## tetragonal ordered In0.5Al0.5P [P-4m2], hydrogen on the phosphorus site
DD-RSH-CAM results
nearest-neighbour H–Al distance, charge state +2: 1.70 angstrom
distance of the H atom from the lattice site, charge +2: 0.75 angstrom
nearest-neighbour H–Al distance, charge state 0: 1.87 angstrom
distance of the H atom from the lattice site, charge 0: 1.29 angstrom
nearest-neighbour H–Al distance, charge state -1: 1.76 angstrom
distance of the H atom from the lattice site, charge -1: 1.19 angstrom